Calculated properties

Task: estimate the r2SCAN result for Ba4RuIr2O10 (space group No. 36).
Answer: magnetisation 0.092 T

Task: estimate the r2SCAN result for Rb2PuTa2O7 (space group No. 139).
Answer: magnetisation 0.35 T and spin polarisation at Fermi level 81 %

Task: estimate the r2SCAN result for La13Al2 (space group No. 2).
Answer: magnetisation 0.017 T and spin polarisation at Fermi level 1 %

Q: What does r2SCAN+rVV10 give for Na3Sr2EuBiP2 (space group No. 38)?
A: The magnetisation is 0.34 T.